Computed values

Compound; Space group; System; expt.; Method; Remark; E_vac − E_F [eV]
intermetallic TaIrZn2; F-43m; (110) surface, 10.9 Å film; -; r2SCAN+SOC; -; 4.69
intermetallic Sr2Ir; Fm-3m; (110) surface, 10.1 Å film; -; r2SCAN+D3(BJ)-ATM; -; 2.89
intermetallic NbPt3Al2; P4/mmm; (101) surface, 10.9 Å film; -; HSE06; -; 4.50
AlB2-type VB2; -; (10-11) surface, 11.7 Å film; VB2 (P6/mmm): work function 3.95 eV (Richardson work function, thermionic emission); PBEsol; -; 4.78
Ti5Rh4Pd; P4/mmm; (110) surface, 8.2 Å film; -; r2SCAN; -; 4.20
intermetallic LaNi2Ga; P6_3/mmc; (10-10) surface, 10.8 Å film; -; r2SCAN; -; 3.40
strontium rhodium cobalt silicide SrRhCoSi2; I-4m2; (100) surface, 8.0 Å film; -; BLYP; -; 3.17
Hf2CSb; P6_3/mmc; (11-20) surface, 8.4 Å film; -; r2SCAN; -; 4.07
zirconium niobium telluride ZrNbTe4; C2/m; two-dimensional (2D) nanosheet, 1 layer; -; r2SCAN+D3(BJ); -; 4.73
nickel silicide Ni2Si; -; film with its surfaces parallel to the (100) planes, about 8 Å thick, with Co for the outermost Ni; -; HISS; doubtful; 4.74
hafnium zinc carbide Hf2ZnC; R-3m; (11-20) surface, 8.1 Å film; -; LDA; -; 3.06
Pd7InSb2As2; C2/m; (001) surface, 15.1 Å film; -; HSE06; -; 4.68